Crystal; Space group; Method; Density [g/cm³]; Mean distance to the nearest neighbour [Å]; Lattice constant a [Å]; Lattice constant c [Å]; Mean distance from the Ga site to its 6 nearest neighbours [Å]
CuGaHfTiO6; R3; PBE; 6.854; 1.955; 5.233; 13.96; 2.051